Computed values

BEEF-vdW predicts that a (100)-oriented BaIrRhSi$_2$ surface [I$\bar{4}$m2] (6.1 Å slab) (remark: doubtful: it includes the strain energy of another functional's geometry) has a surface energy of 1.3 J/m².
r²SCAN+SOC gives a (001)-oriented WMoIrAg surface [Pmma] (9.8 Å slab) a density of states within about 0.2 eV of the Fermi level of 0.927 states/eV per atom.
hybrid DFT (HSE06) gives neutral As on the Se site in a sheet of Te$_2$As$_2$Se (60-atom supercell, elemental reference states) (remark: doubtful: it includes the strain energy of another functional's geometry) a formation energy of 1.3 eV.
DFT (r2SCAN) predicts that the neutral Sn vacancy in La$_3$Y$_2$Sn$_3$ [P6$_3$/mcm] (supercell size: 32 atoms) has a mean outward shift of the defect site's first shell of neighbours of 0.005 Å and a largest shift of a host atom of 0.254 Å.
optB88-vdW predicts that Ag$_2$CuAsS$_4$ [I$\bar{4}$] (remark: doubtful) has a calculated widest gap near the Fermi level of 0.628 eV.
hybrid DFT (HSE06) predicts that a (11$\bar{2}$0)-oriented BaAu$_2$Sn surface [R$\bar{3}$m] (11.9 Å slab) has a density of states within about 0.2 eV of the Fermi level of 0.344 states/eV per atom.
DFT-PBEsol predicts that the neutral P vacancy (next to 1 Al and 3 In) in ordered In$_{0.5}$Ga$_{0.375}$Al$_{0.125}$P [Cm] (supercell size: 32 atoms) (remark: doubtful: the moment doesn't fit the electron count, so bands are partly filled on this k-mesh) has a net spin moment of the cell of 0.556 μB and a largest spin moment on one atom of 0.045 μB.
DFT (r2SCAN) gives a (001)-oriented IrAl$_3$ surface [Cmcm] (4.2 Å slab) a surface energy of 1.9 J/m².
MS-PBEl predicts that MgSn2 [R32] (remark: doubtful) has a density of states within about 0.4 eV of the Fermi level of 0.426 states/eV per atom.
MN15-L predicts that Sc$_2$In$_3$AlN$_6$ [P31m] has a median energy of the optical transitions of 6.285 eV.
hybrid DFT (HSE06) predicts that Au substituting for Sc in Sc4C3 [I-43d] (1 in 16) has a calculated widest gap near the Fermi level of 0.879 eV and a calculated gap between filled and empty levels of 0.000 eV.
DFT-PBEsol gives a F-on-O substitution (next to 1 Ca and 2 Sn) in K$_2$CaSnO$_4$ [P2/m] (on 1 of 16 sublattice sites) a substitution energy of -0.2 eV.
r²SCAN+SOC predicts that a (110)-oriented Pd$_5$Zn$_4$Al surface [P4/mmm] (6.6 Å slab) (remark: doubtful: it includes the strain energy of another functional's geometry) has a surface energy of 1.3 J/m².
hybrid DFT (HSE06) gives Mg$_3$Sc$_2$SiO$_8$ [Cm] a volume of 11 Å³ per atom.
hybrid DFT (HSE06) gives Nb4GaGe [P4/mcc] a density of states within about 0.4 eV of the Fermi level of 0.541 states/eV per atom.
HSEsol gives HfTiNi2 [R-3m] a calculated band gap of 0.0 eV.
r²SCAN+D3(BJ) predicts that Nb$_{12}$CS$_{15}$ [Pm] has a calculated gap between filled and empty levels of 0.000 eV.
MS2 gives a nanosheet of AsSeCl [P2$_1$/m] (2L) an electron affinity of 4.8 eV.
DFT (r2SCAN) predicts that a (010)-oriented MgHg$_2$Te$_3$ surface [Imm2] (13.8 Å slab) has a surface energy of 0.2 J/m².
hybrid DFT (HSE06) gives a (100)-oriented NaLi$_2$AgI$_4$ surface [I$\bar{4}$2m] (16.5 Å slab) an ionization potential of 6.7 eV.
DFT (LDA) predicts that InAl$_4$GaSe$_5$S [Cm] (remark: doubtful: it includes the strain energy of another functional's geometry) has an energy of mixing from InGa5Se5S and InAl5Se5S in the Cm structure of -8.056 meV/atom.
HISS predicts that a (001)-oriented Bi$_2$SSe$_2$ surface [Pnma] (17.3 Å slab) has a calculated band gap of 1.8 eV.
r²SCAN+rVV10 predicts that W substituting for Sn in Ag2ZnSnS4 [I-42m] (1 in 4) (remark: doubtful: the moment doesn't fit the electron count, so bands are partly filled on this k-mesh) has a net spin moment of the cell of 1.835 μB and a largest spin moment on one atom of 1.011 μB.
DFT (r2SCAN) gives the neutral Li vacancy in LiBaP [P6$_3$/mmc] (supercell size: 24 atoms) a calculated widest gap near the Fermi level of 1.300 eV and a calculated gap between filled and empty levels of 0.000 eV.
SevenNet-l3i5 (machine-learned potential) predicts that SnNi$_2$Se$_3$ [P$\bar{3}$m1] has a volume of 20 Å³ per atom.
DFT-PBEsol gives a neutral native Mn interstitial in MnSb$_2$O$_6$ [P$\bar{3}$1m] (27-atom supercell, elemental reference states) a formation energy of 1.6 eV.
hybrid DFT (HSE06) gives a Hf-on-Al substitution (site 2 of 2) in D022 VAl$_3$ (on 1 of 27 sublattice sites) a substitution energy of 1.5 eV.
DFT (r2SCAN) gives V substituting for Ta in Ti2TaRuAl4 [Pmm2] (1 in 4) a lattice constant a of 3.871 Å, a lattice constant b of 3.942 Å, a lattice constant c of 8.093 Å, a mean distance from the doped site to its 12 nearest neighbours of 2.762 Å and a change in volume per atom of -0.950 %.
SOGGA predicts that a neutral Rh vacancy (14-fold site) in YRh4Ga2Al [R-3m] (32-atom cell) has a density of states within about 0.4 eV of the Fermi level of 0.355 states/eV per atom.
PBEsol+SOC gives a (100) film of MgLa2P2 (about 12 Å thick (on the ordered crystal's own axes), with Sc for the outermost La) a work function of 3.4 eV.
DFT-PBEsol gives a neutral Pd vacancy in BaPd2Al5 [Immm] (32-atom cell) a density of states within about 0.4 eV of the Fermi level of 0.369 states/eV per atom.
r²SCAN+rVV10 gives a (100)-oriented BaZnIn$_3$ surface [I4mm] (7.1 Å slab) a surface energy of 0.9 J/m².